Computed values

Q: What does PBE+rVV10L give for Zr2SiAs (space group Pmn21)?
A: The volume is 18.4 Å³ per atom.

Q: What does PET-OMAD-S (machine-learned potential) give for HfTa3Si4 (space group Pmmm)?
A: The volume is 15.8 Å³ per atom.

Task: estimate the GGA-PBEsol result for Ga1 S4 V1 (space group Cmmm) (external pressure of 12 GPa).
Answer: volume 16.4 Å³ per atom

Task: estimate the GGA-PBE result for ordered MnS0.5Se0.5 (space group R-3m).
Answer: volume 18.1 Å³ per atom